Relaxed structures from a DFT study of Mg on Ga's site at the Ga core of the 90° Shockley partial in GaSb (F-43m)

They can include metastable forms and reference structures, such as a clean host or a free molecule. Learned potentials proposed many of the starting structures, and made any amorphous part.

The defect in the dipole's cell (Ga287MgSb288, charge -1), relaxed in r2SCAN:
576
Lattice="21.2393 -21.3152 0.0118 23.7565 21.3152 -0.032 0 0 17.3492" pbc="T T T"
Sb 22.119 -18.21 0.013
Ga 24.595 -17.31 0.009
Sb 24.488 -14.653 0.007
Sb 16.977 -14.64 0.012
Ga 19.488 -13.751 0.014
Sb 11.885 -11.087 0.025
Sb 19.448 -11.09 0.011
Sb 26.92 -11.072 -0.002
Ga 21.957 -10.206 0.006
Sb 29.428 -7.56 -0.006
Sb 21.99 -7.546 0.007
Ga 24.495 -6.653 0.002
Ga 31.919 -6.701 0.015
Ga 9.274 -6.586 0.027
Ga 16.988 -6.646 0.003
Sb 17.116 -3.987 -0.003
Sb 24.617 -3.992 0.002
Sb 31.968 -4.05 0.015
Sb 9.162 -3.944 0.041
Ga 4.142 -3.104 0.021
Ga 19.659 -3.115 0
Ga 27.125 -3.094 -0.007
Sb 20.006 -0.466 0.001
Ga 1.23 0.446 0.035
Sb 22.846 3.1 -0.004
Sb 38.35 3.064 0.007
Sb 15.506 3.207 -0.009
Ga 17.98 4.041 -0.003
Ga 25.369 4.009 -0.004
Ga 40.849 4.016 -0.009
Sb 33.098 6.611 0.025
Sb 18.059 6.677 0.001
Sb 25.491 6.664 -0.002
Ga 28.012 7.545 0.003
Ga 35.629 7.534 -0.003
Ga 20.541 7.558 -0.004
Sb 20.569 10.206 0.001
Sb 28.053 10.205 0.001
Ga 15.607 11.043 0.023
Ga 23.055 11.106 -0.007
Ga 30.569 11.093 0.016
Sb 23.02 13.762 -0.008
Sb 30.546 13.753 0.001
Ga 18.053 14.572 -0.015
Ga 25.512 14.656 -0.009
Sb 25.402 17.314 -0.016
Ga 20.401 18.181 -0.015
Sb 3.769 -0.446 0.095
Ga 8.56 0.495 0.065
Ga 33.072 3.918 0.071
Sb 15.583 13.68 0.066
Ga 34.467 -3.261 0.188
Ga 14.917 0.64 0.327
Sb 34.984 -0.682 0.694
Ga 12.598 0.656 1.284
Sb 37.622 -0.655 1.92
Sb 11.873 3.156 2.018
Sb 30.626 -11.096 2.141
Ga 13.216 -6.57 2.139
Sb 13.335 -3.92 2.085
Sb 31.103 -0.494 2.122
Sb 23.726 -0.443 2.15
Ga 26.275 0.463 2.092
Ga 42.512 0.469 2.141
Ga 7.018 4.072 2.125
Ga 14.284 4.138 2.123
Ga 9.415 7.592 2.091
Sb 18.389 -18.195 2.18
Ga 20.88 -17.296 2.182
Sb 20.755 -14.644 2.178
Sb 28.184 -14.608 2.154
Ga 15.662 -13.795 2.182
Ga 23.247 -13.756 2.173
Sb 15.655 -11.11 2.175
Sb 23.204 -11.101 2.17
Ga 33.126 -10.288 2.157
Ga 18.18 -10.21 2.183
Ga 25.691 -10.2 2.17
Ga 10.627 -10.142 2.196
Sb 33.115 -7.662 2.163
Sb 18.219 -7.538 2.188
Sb 25.718 -7.548 2.169
Sb 10.648 -7.448 2.176
Ga 20.746 -6.659 2.179
Ga 28.211 -6.669 2.16
Sb 5.423 -3.968 2.215
Sb 20.876 -3.996 2.184
Sb 28.307 -4.013 2.162
Ga 38.004 -3.27 2.168
Ga 30.8 -3.152 2.186
Ga 15.9 -3.086 2.187
Ga 23.397 -3.093 2.167
Ga 7.926 -3.035 2.221
Sb 16.397 -0.452 2.237
Ga 18.883 0.434 2.199
Sb 4.59 3.1 2.168
Sb 19.139 3.092 2.168
Sb 26.632 3.109 2.151
Ga 36.935 3.864 2.169
Ga 21.633 3.994 2.167
Ga 29.203 3.972 2.161
Sb 29.294 6.646 2.163
Sb 36.886 6.573 2.158
Sb 14.349 6.749 2.161
Sb 21.755 6.651 2.166
Ga 31.84 7.513 2.208
Ga 16.842 7.555 2.171
Ga 24.252 7.559 2.166
Sb 16.852 10.187 2.186
Sb 24.297 10.218 2.167
Sb 31.871 10.207 2.18
Ga 19.326 11.083 2.17
Ga 26.802 11.115 2.167
Sb 19.288 13.73 2.17
Sb 26.782 13.776 2.165
Ga 21.761 14.633 2.162
Ga 29.291 14.683 2.169
Sb 21.648 17.286 2.152
Ga 24.116 18.192 2.151
Sb 23.772 20.851 2.159
Ga 35.588 -6.817 2.276
Ga 5.081 0.454 2.25
Sb 34.287 3.014 2.293
Sb 35.562 -4.186 2.376
Sb 7.662 -0.36 2.396
Ga 33.549 0.448 2.61
Sb 12.656 -0.391 3.839
Ga 12.126 -3.001 4.235
Sb 41.225 -0.467 4.246
Ga 29.871 0.452 4.242
Ga 38.652 0.452 4.203
Ga 10.669 4.107 4.212
Sb 10.651 6.736 4.245
Ga 24.603 -17.307 4.35
Sb 16.973 -14.655 4.345
Sb 24.482 -14.657 4.342
Ga 19.486 -13.765 4.344
Ga 26.957 -13.76 4.338
Sb 19.452 -11.105 4.343
Sb 26.907 -11.116 4.335
Ga 29.389 -10.251 4.316
Ga 14.407 -10.181 4.348
Ga 21.96 -10.217 4.34
Sb 21.996 -7.558 4.339
Sb 29.383 -7.618 4.327
Sb 14.434 -7.502 4.331
Ga 31.883 -6.849 4.331
Ga 24.495 -6.654 4.335
Sb 31.885 -4.232 4.328
Sb 24.616 -3.998 4.33
Sb 9.422 -3.78 4.345
Ga 27.118 -3.103 4.326
Sb 27.383 -0.449 4.302
Ga 1.246 0.456 4.33
Sb 15.429 3.09 4.269
Sb 22.863 3.104 4.332
Sb 38.318 3.096 4.322
Sb 8.203 3.227 4.316
Ga 17.913 3.975 4.33
Ga 25.388 4.008 4.323
Ga 40.844 4.002 4.309
Sb 18.029 6.63 4.338
Sb 25.511 6.672 4.327
Ga 20.516 7.526 4.332
Ga 35.629 7.513 4.338
Ga 13.125 7.592 4.329
Ga 28.035 7.566 4.327
Sb 13.117 10.216 4.337
Sb 20.555 10.179 4.333
Sb 28.088 10.238 4.329
Ga 23.039 11.089 4.335
Ga 30.612 11.152 4.338
Sb 23.006 13.745 4.332
Sb 30.625 13.839 4.329
Ga 18.052 14.593 4.348
Ga 25.496 14.638 4.33
Sb 25.369 17.293 4.328
Ga 20.407 18.197 4.316
Sb 22.127 -18.206 4.35
Sb 11.885 -11.104 4.357
Ga 16.974 -6.62 4.364
Ga 9.398 -6.487 4.353
Sb 39.215 -4.074 4.363
Sb 17.098 -3.949 4.392
Ga 4.093 -3.121 4.364
Ga 19.652 -3.092 4.364
Sb 3.749 -0.46 4.352
Sb 19.986 -0.442 4.419
Ga 15.134 0.417 4.378
Ga 22.533 0.454 4.358
Sb 30.432 3.067 4.358
Sb 33.091 6.597 4.408
Ga 15.617 11.026 4.364
Sb 15.602 13.654 4.406
Ga 34.293 -3.287 4.541
Ga 33.054 3.902 4.468
Ga 8.777 0.652 4.671
Sb 33.804 -0.693 5.064
Ga 11.066 0.634 5.672
Sb 31.153 -0.666 6.261
Sb 37.664 -0.505 6.435
Ga 42.491 0.451 6.421
Sb 11.811 3.129 6.358
Ga 9.426 7.574 6.435
Sb 18.361 -18.21 6.514
Ga 20.859 -17.313 6.517
Sb 20.742 -14.657 6.517
Sb 28.187 -14.614 6.517
Ga 15.711 -13.755 6.518
Ga 23.238 -13.771 6.513
Sb 15.686 -11.09 6.507
Sb 23.194 -11.114 6.511
Sb 30.63 -11.104 6.482
Ga 33.117 -10.255 6.517
Ga 10.628 -10.16 6.525
Ga 18.206 -10.206 6.514
Ga 25.681 -10.216 6.5
Sb 25.702 -7.567 6.504
Sb 33.109 -7.629 6.528
Sb 10.638 -7.465 6.525
Sb 18.245 -7.545 6.512
Ga 20.767 -6.662 6.51
Ga 28.193 -6.706 6.497
Ga 13.179 -6.557 6.5
Sb 28.26 -4.063 6.5
Sb 5.432 -4 6.512
Sb 20.906 -4.004 6.511
Sb 13.224 -3.865 6.505
Ga 30.748 -3.268 6.477
Ga 37.96 -3.17 6.51
Ga 7.937 -3.055 6.498
Ga 23.423 -3.099 6.507
Sb 23.752 -0.449 6.514
Ga 26.258 0.482 6.493
Sb 4.596 3.111 6.507
Sb 19.118 3.086 6.504
Sb 26.614 3.125 6.503
Ga 14.296 3.992 6.455
Ga 21.627 3.984 6.496
Ga 29.165 4.011 6.496
Ga 37.04 3.991 6.529
Ga 7.043 4.064 6.514
Sb 14.324 6.644 6.478
Sb 21.751 6.646 6.5
Sb 29.279 6.674 6.506
Sb 36.952 6.658 6.505
Ga 16.809 7.516 6.507
Ga 24.254 7.546 6.497
Ga 31.817 7.552 6.543
Sb 16.838 10.159 6.531
Sb 24.298 10.206 6.5
Sb 31.862 10.232 6.517
Ga 19.32 11.053 6.503
Ga 26.804 11.098 6.499
Sb 19.295 13.699 6.501
Sb 26.777 13.76 6.495
Ga 21.758 14.639 6.499
Ga 29.285 14.657 6.492
Sb 21.648 17.297 6.493
Ga 24.118 18.203 6.496
Sb 23.796 20.865 6.465
Ga 35.595 -6.806 6.579
Sb 35.566 -4.175 6.648
Ga 15.821 -3.014 6.559
Sb 7.334 -0.438 6.606
Ga 4.856 0.447 6.555
Ga 18.666 0.444 6.578
Sb 34.519 3.064 6.637
Sb 16.062 -0.351 6.73
Ga 35.237 0.492 6.946
Sb 11.072 -0.413 8.196
Ga 30.137 0.456 8.543
Ga 10.684 4.079 8.548
Ga 29.411 -10.203 8.647
Sb 14.452 -7.52 8.647
Ga 11.718 -3.005 8.56
Sb 27.553 -0.451 8.594
Sb 41.381 -0.47 8.627
Ga 38.9 0.435 8.556
Sb 30.471 3.098 8.637
Sb 10.643 6.709 8.601
Ga 13.128 7.548 8.643
Sb 22.12 -18.211 8.687
Ga 24.597 -17.313 8.683
Sb 16.981 -14.65 8.689
Sb 24.489 -14.655 8.68
Ga 19.489 -13.757 8.689
Ga 26.954 -13.716 8.67
Sb 11.884 -11.091 8.7
Sb 19.454 -11.097 8.686
Sb 26.92 -11.074 8.67
Ga 14.413 -10.197 8.673
Ga 21.962 -10.21 8.681
Sb 21.998 -7.551 8.682
Sb 29.428 -7.559 8.666
Ga 24.501 -6.653 8.676
Ga 31.92 -6.702 8.689
Ga 9.312 -6.614 8.698
Ga 16.992 -6.649 8.678
Sb 31.968 -4.051 8.689
Sb 39.201 -4.105 8.655
Sb 9.215 -3.951 8.701
Sb 17.118 -3.988 8.672
Sb 24.631 -3.993 8.676
Ga 4.154 -3.104 8.697
Ga 19.667 -3.111 8.675
Ga 27.135 -3.093 8.668
Sb 20.006 -0.462 8.673
Ga 1.229 0.445 8.709
Ga 8.597 0.423 8.747
Ga 22.519 0.456 8.657
Sb 8.264 3.105 8.654
Sb 22.849 3.104 8.67
Sb 38.349 3.062 8.682
Sb 15.507 3.225 8.67
Ga 33.072 3.917 8.745
Ga 17.985 4.047 8.672
Ga 25.373 4.013 8.67
Ga 40.849 4.009 8.667
Sb 33.098 6.61 8.7
Sb 18.06 6.681 8.677
Sb 25.496 6.67 8.673
Ga 35.63 7.529 8.672
Ga 20.543 7.561 8.67
Ga 28.019 7.553 8.678
Sb 13.122 10.177 8.654
Sb 20.571 10.208 8.676
Sb 28.063 10.216 8.675
Ga 15.605 11.04 8.698
Ga 23.057 11.107 8.668
Ga 30.583 11.105 8.69
Sb 15.58 13.677 8.741
Sb 23.022 13.763 8.666
Sb 30.56 13.774 8.675
Ga 18.05 14.57 8.66
Ga 25.515 14.657 8.666
Sb 25.411 17.314 8.659
Ga 20.394 18.18 8.661
Sb 3.77 -0.449 8.772
Ga 34.467 -3.262 8.863
Ga 14.938 0.664 9.014
Sb 34.983 -0.682 9.369
Ga 12.651 0.649 10.027
Sb 37.62 -0.656 10.596
Sb 13.236 -3.858 10.671
Sb 11.869 3.151 10.692
Sb 28.186 -14.617 10.82
Ga 23.248 -13.758 10.846
Sb 15.661 -11.119 10.845
Sb 23.207 -11.103 10.845
Sb 30.623 -11.091 10.811
Ga 33.125 -10.289 10.83
Ga 25.693 -10.2 10.842
Sb 33.114 -7.662 10.837
Sb 25.721 -7.549 10.843
Ga 20.752 -6.662 10.85
Ga 28.214 -6.669 10.835
Ga 13.184 -6.548 10.777
Sb 20.892 -3.999 10.848
Sb 28.31 -4.013 10.838
Ga 38.002 -3.271 10.844
Ga 15.869 -3.053 10.819
Ga 23.41 -3.092 10.836
Sb 31.104 -0.494 10.796
Sb 23.73 -0.441 10.822
Ga 26.279 0.465 10.766
Ga 42.51 0.468 10.815
Sb 4.594 3.099 10.841
Sb 19.142 3.097 10.844
Sb 26.634 3.111 10.826
Ga 36.935 3.863 10.844
Ga 21.637 3.998 10.842
Ga 29.204 3.974 10.835
Ga 7.027 4.06 10.789
Ga 14.281 4.139 10.806
Sb 29.295 6.648 10.838
Sb 36.885 6.572 10.834
Sb 21.758 6.654 10.84
Sb 14.346 6.75 10.839
Ga 9.411 7.599 10.758
Ga 16.84 7.554 10.847
Ga 24.255 7.563 10.841
Sb 24.302 10.222 10.841
Ga 19.325 11.083 10.844
Ga 26.808 11.119 10.842
Sb 19.287 13.73 10.844
Sb 26.79 13.782 10.838
Ga 21.76 14.633 10.836
Ga 29.301 14.688 10.849
Sb 21.647 17.285 10.824
Ga 24.115 18.191 10.821
Sb 23.769 20.849 10.832
Sb 18.389 -18.198 10.855
Ga 20.88 -17.297 10.856
Sb 20.756 -14.646 10.853
Ga 15.663 -13.803 10.854
Ga 10.628 -10.153 10.875
Ga 18.184 -10.215 10.854
Sb 10.64 -7.456 10.866
Sb 18.225 -7.543 10.859
Sb 5.462 -3.963 10.878
Ga 30.803 -3.152 10.862
Ga 7.979 -3.022 10.929
Sb 16.407 -0.434 10.918
Ga 18.898 0.44 10.876
Ga 5.084 0.454 10.923
Ga 31.84 7.514 10.883
Sb 16.851 10.187 10.861
Sb 31.871 10.208 10.858
Ga 35.587 -6.817 10.95
Sb 34.287 3.013 10.968
Sb 35.56 -4.186 11.051
Sb 7.675 -0.355 11.088
Ga 33.549 0.448 11.285
Sb 12.65 -0.379 12.565
Ga 12.129 -2.995 12.913
Sb 41.226 -0.467 12.921
Ga 29.871 0.452 12.917
Ga 38.653 0.452 12.878
Sb 15.431 3.092 12.949
Ga 10.66 4.132 12.877
Sb 10.646 6.755 12.912
Sb 22.127 -18.206 13.023
Ga 24.603 -17.306 13.022
Sb 16.974 -14.655 13.02
Sb 24.482 -14.656 13.015
Ga 19.486 -13.764 13.019
Ga 26.957 -13.759 13.003
Sb 11.885 -11.1 13.037
Sb 19.453 -11.104 13.018
Sb 26.907 -11.115 13.006
Ga 14.405 -10.17 12.999
Ga 21.961 -10.217 13.013
Ga 29.389 -10.249 12.991
Sb 21.996 -7.558 13.014
Sb 29.384 -7.617 13.003
Sb 14.428 -7.487 12.972
Ga 31.883 -6.848 13.006
Ga 24.496 -6.655 13.009
Ga 16.971 -6.616 13.023
Sb 31.885 -4.231 13.005
Sb 39.215 -4.073 13.037
Sb 24.617 -3.999 13.005
Sb 17.098 -3.946 13.017
Ga 4.102 -3.119 13.025
Ga 19.653 -3.091 13.008
Ga 27.118 -3.104 13.001
Sb 3.748 -0.458 13.021
Sb 27.383 -0.449 12.977
Ga 1.245 0.457 13
Ga 22.539 0.454 13.031
Sb 22.865 3.105 13.006
Sb 30.432 3.068 13.032
Sb 38.319 3.096 12.997
Sb 8.196 3.243 12.992
Ga 17.915 3.976 13.007
Ga 25.389 4.009 12.998
Ga 40.845 4.002 12.984
Sb 18.03 6.632 13.013
Sb 25.512 6.673 13.002
Ga 20.517 7.528 13.007
Ga 35.63 7.516 13.014
Ga 13.124 7.598 13.006
Ga 28.036 7.567 13.003
Sb 13.117 10.222 13.012
Sb 20.556 10.18 13.007
Sb 28.089 10.24 13.005
Ga 15.618 11.029 13.039
Ga 23.04 11.09 13.009
Ga 30.613 11.154 13.018
Sb 23.008 13.746 13.005
Sb 30.627 13.841 13.011
Ga 18.052 14.594 13.022
Ga 25.498 14.64 13.003
Sb 25.375 17.295 12.991
Ga 20.408 18.197 12.99
Ga 9.399 -6.483 13.05
Sb 9.428 -3.776 13.064
Sb 19.995 -0.443 13.093
Ga 15.14 0.418 13.067
Ga 33.055 3.903 13.143
Sb 33.092 6.599 13.083
Sb 15.603 13.656 13.081
Ga 34.293 -3.287 13.217
Ga 8.79 0.675 13.358
Sb 33.804 -0.693 13.74
Ga 11.061 0.692 14.388
Sb 31.153 -0.666 14.936
Sb 11.813 3.179 15.018
Ga 13.203 -6.54 15.149
Sb 13.303 -3.879 15.119
Sb 37.665 -0.504 15.111
Ga 42.493 0.453 15.096
Ga 14.303 4.007 15.132
Ga 9.426 7.579 15.111
Sb 23.799 20.867 15.138
Sb 18.361 -18.208 15.189
Ga 20.86 -17.311 15.192
Sb 20.742 -14.654 15.192
Sb 28.182 -14.596 15.188
Ga 23.238 -13.769 15.188
Ga 15.709 -13.743 15.187
Sb 15.68 -11.075 15.172
Sb 23.193 -11.112 15.187
Sb 30.63 -11.099 15.158
Ga 33.117 -10.252 15.193
Ga 18.201 -10.198 15.184
Ga 25.681 -10.217 15.174
Ga 10.628 -10.141 15.205
Sb 25.7 -7.567 15.18
Sb 33.11 -7.625 15.203
Sb 18.238 -7.537 15.18
Sb 10.647 -7.447 15.218
Ga 20.76 -6.658 15.18
Ga 28.193 -6.707 15.174
Sb 28.257 -4.063 15.177
Sb 5.41 -3.999 15.179
Sb 20.89 -4.001 15.176
Ga 30.746 -3.268 15.153
Ga 37.963 -3.169 15.185
Ga 7.904 -3.056 15.216
Ga 23.412 -3.099 15.176
Ga 15.85 -3.039 15.191
Sb 23.752 -0.451 15.19
Ga 4.853 0.451 15.223
Ga 26.257 0.481 15.168
Sb 4.59 3.114 15.18
Sb 19.119 3.083 15.178
Sb 26.614 3.124 15.178
Ga 21.626 3.983 15.171
Ga 29.165 4.011 15.171
Ga 37.041 3.993 15.203
Ga 7.028 4.088 15.182
Sb 21.75 6.644 15.175
Sb 14.329 6.655 15.154
Sb 29.279 6.674 15.181
Sb 36.952 6.661 15.18
Ga 16.813 7.523 15.182
Ga 24.252 7.545 15.171
Ga 31.818 7.555 15.218
Sb 16.841 10.165 15.205
Sb 24.295 10.205 15.174
Sb 31.864 10.235 15.195
Ga 19.323 11.056 15.177
Ga 26.801 11.097 15.174
Sb 19.297 13.701 15.175
Sb 26.772 13.758 15.169
Ga 21.76 14.641 15.172
Ga 29.278 14.657 15.173
Sb 21.653 17.299 15.164
Ga 24.124 18.204 15.163
Ga 35.596 -6.804 15.254
Sb 35.568 -4.173 15.323
Sb 7.326 -0.427 15.278
Ga 18.669 0.44 15.252
Sb 34.52 3.066 15.312
Sb 16.077 -0.372 15.402
Ga 35.238 0.493 15.62
Sb 10.966 -0.364 16.848
Ga 38.903 0.437 17.23
Ga 30.135 0.455 17.218
Ga 10.681 4.086 17.224
Ga 26.952 -13.713 17.349
Ga 14.413 -10.186 17.345
Ga 29.412 -10.205 17.326
Sb 14.451 -7.514 17.319
Sb 39.206 -4.103 17.33
Mg 11.777 -2.991 17.28
Sb 27.551 -0.452 17.27
Sb 41.385 -0.469 17.302
Ga 22.515 0.453 17.332
Sb 30.471 3.097 17.311
Sb 8.242 3.153 17.328
Sb 10.644 6.715 17.277
Ga 13.128 7.554 17.318
Sb 13.123 10.181 17.329
